With DFT (PBEsol), we obtain for trigonal HfO6Pd2 (space group P-31m, trigonal) a V/N of 11 Å³/atom.

Calculations on triclinic AlNaSe3SnTe (space group P1, triclinic) (at 2 GPa) with PBEsol+D3(BJ) yield a theoretical E_g^dir of 1.883 eV.

With WC, we obtain for Na2LaScSeS3 (space group Pm) (-1% biaxial strain in the (010) plane) a V/N of 23 Å³/atom.

With DFT (r2SCAN), we obtain for orthorhombic KS3Tl (space group Cmc21, orthorhombic) (remark: doubtful) an average electronic part of the relative permittivity of 5.896 and a long-wavelength index of refraction (isotropic average) of 2.428.

Calculations on tetragonal BaN2Zr (space group I-42d, tetragonal) with DFT (r2SCAN) yield a reciprocal of the direction-averaged inverse hole effective mass of 0.889 m_0.

Calculations on Mg2Cd2ZnTe5 (space group I-4m2) with DFT (PBEsol) (remark: doubtful) yield an average electronic part of the relative permittivity of 7.406, a mean κ_lat (T = 300 K) of 3.900 W m-1 K-1, a phonon thermal conductivity κ_ph in the plane normal to c at 300 K of 4.416 W m-1 K-1, an isotropic average of the lattice thermal conductivity tensor at 300 K in the absence of isotopic disorder of 3.974 W m-1 K-1 and a long-wavelength index of refraction (isotropic average) of 2.721.

With DFT (r2SCAN), we obtain for Mg4SSe2Te (space group P-4m2) a theoretical E_g^dir of 2.756 eV.

With DFT (r2SCAN), we obtain for rhombohedral Al5Bi2P3 (space group R3m, rhombohedral) (on the lattice of Al5P3Sb2) a density of electronic states g(E) within roughly 0.2 eV on either side of the Fermi level of 0.078 states/eV per atom.

With DFT (PBEsol), we obtain for RbSbTe2 (space group R3m) (remark: doubtful) an average electronic part of the relative permittivity of 13.23, a mean κ_lat (T = 300 K) of 1.385 W m-1 K-1, a phonon thermal conductivity κ_ph in the plane normal to c at 300 K of 1.551 W m-1 K-1, a lattice thermal conductivity κ_L along c at 300 K of 1.054 W m-1 K-1, an isotropic average of the lattice thermal conductivity tensor at 300 K in the absence of isotopic disorder of 1.392 W m-1 K-1 and a long-wavelength index of refraction (isotropic average) of 3.638.

As measured, Bi2GeTe4 (R-3m) has a = 4.323 Å (trigonal) and a density of 7.54 g/cm³ (hexagonal, experimental density). With r2SCAN+rVV10, we obtain for rhombohedral Bi2GeTe4 (space group R-3m, rhombohedral) a unit-cell parameter a of 4.333 Å, a lattice constant c of 41.97 Å, a crystallographic density D_x of 7.306 g cm⁻³, a mean distance to the closest neighbouring atom of 3.026 Å, a shortest Bi nearest-neighbour distance of 3.049 Å and a longest Bi–X distance (X = first-shell neighbor) of 3.260 Å.

Calculations on trigonal Li2Nb2OSe3 (space group P3m1, trigonal) with MACE-MPA-0 (machine-learned potential) (remark: without LO-TO splitting) yield a highest-frequency Γ mode without LO–TO splitting of 419 1/cm.

Calculations on cubic IrLi2Sb (space group F-43m, cubic) with HSEsol yield a density of electronic states g(E) within roughly 0.2 eV on either side of the Fermi level of 0.357 states/eV per atom and an average v_F of 8.761 10⁵ m/s.